{"formula": "Na2TiO3", "sg": "Cc", "xc": "r²SCAN", "net moment [μB/atom]": 0.00}
{"formula": "AgHS", "sg": "P2_13, no. 198", "xc": "r²SCAN", "net moment [μB/atom]": 0.00}
{"formula": "K2Tl2Al3F13", "sg": "P21/m", "xc": "r²SCAN+rVV10", "net moment [μB/atom]": 0.00}
{"formula": "NbSiBr8", "sg": "C2/m, no. 12", "xc": "r²SCAN+rVV10", "net moment [μB/atom]": 0.00}
{"formula": "Mg3SbAs", "sg": "P21/m", "xc": "r²SCAN+rVV10", "net moment [μB/atom]": 0.00}
{"formula": "LiV2O5", "sg": "P4/nmm, no. 129", "xc": "r²SCAN+U", "net moment [μB/atom]": 0.00}
{"formula": "SmErCl6", "sg": "P-6, no. 174", "xc": "r²SCAN", "remark": "4f moments left out", "net moment [μB/atom]": 0.00}
{"formula": "Li2CO3", "sg": "P4_2mc, no. 105", "xc": "r²SCAN", "net moment [μB/atom]": 0.00}
{"formula": "KAs2Te", "sg": "P2_1/m, no. 11", "xc": "r²SCANh", "net moment [μB/atom]": 0.00}
{"formula": "Rb2AgGdCl6", "sg": "Fm-3m, no. 225", "xc": "r²SCAN+rVV10", "remark": "the magnetic order is undecided", "net moment [μB/atom]": 0.70}
{"formula": "NaNbS2", "sg": "P6_3/mmc, no. 194", "xc": "HSE06", "net moment [μB/atom]": 0.00}
{"formula": "D022-TiGa3", "xc": "r²SCAN", "net moment [μB/atom]": 0.00}
{"formula": "ordered YSb0.5As0.5", "sg": "R-3m, no. 166", "xc": "r²SCAN+rVV10", "net moment [μB/atom]": 0.00}
{"formula": "Sc2InCl5F2", "sg": "C2/m, no. 12", "xc": "r²SCAN+rVV10", "net moment [μB/atom]": 0.00}
{"formula": "C2H4O3Se", "sg": "P-1", "xc": "r²SCAN+D4", "net moment [μB/atom]": 0.00}
{"formula": "Sr2MnRuO6", "sg": "P4/m, no. 83", "xc": "r²SCAN", "net moment [μB/atom]": 0.10}
{"formula": "PbHgF8", "sg": "P4/mbm, no. 127", "xc": "r²SCAN", "net moment [μB/atom]": 0.00}
{"formula": "TbMgPd", "sg": "P-62m", "xc": "PBE", "remark": "4f moments left out", "net moment [μB/atom]": 0.00}
{"formula": "Co3Si", "sg": "P6_3/mmc, no. 194", "xc": "r²SCAN", "net moment [μB/atom]": 0.99}
{"formula": "Li2MnO3", "sg": "Cmc21", "xc": "r²SCAN+U", "remark": "the magnetic order is undecided", "net moment [μB/atom]": 0.50}
{"formula": "MgBeF4", "sg": "I4_1/amd, no. 141", "xc": "r²SCAN", "net moment [μB/atom]": 0.00}
{"formula": "Rb9Te10", "sg": "P2/m, no. 10", "xc": "r²SCAN+rVV10", "remark": "the magnetic order is undecided", "net moment [μB/atom]": 0.04}
{"formula": "Na2PbHfF8", "sg": "I-4, no. 82", "xc": "r²SCAN", "net moment [μB/atom]": 0.00}
{"formula": "Rb2SnBr5Cl", "sg": "I4mm", "xc": "r²SCAN+rVV10", "net moment [μB/atom]": 0.00}
{"formula": "LaMgAg", "sg": "P-62m, no. 189", "xc": "r²SCAN", "net moment [μB/atom]": 0.00}
{"formula": "Cu4TiS4", "sg": "I-42m, no. 121", "xc": "r²SCAN+rVV10", "net moment [μB/atom]": 0.00}
{"formula": "K2ZnAc2S5", "sg": "P3m1, no. 156", "xc": "r²SCAN+rVV10", "net moment [μB/atom]": 0.00}
{"formula": "NbVO4", "sg": "I4_1md, no. 109", "xc": "HSE06+D3", "net moment [μB/atom]": 0.33}
{"formula": "YRhPtSnSi", "sg": "P4/nmm, no. 129", "xc": "r²SCAN", "net moment [μB/atom]": 0.00}
{"formula": "Dy5Tl4", "sg": "Cmce, no. 64", "xc": "PBE", "remark": "4f moments left out", "net moment [μB/atom]": 0.00}
{"formula": "YIrSb", "sg": "Pnma, no. 62", "xc": "r²SCAN", "net moment [μB/atom]": 0.00}
{"formula": "A-type Y2O3", "sg": "P-3m1", "xc": "r²SCAN", "net moment [μB/atom]": 0.00}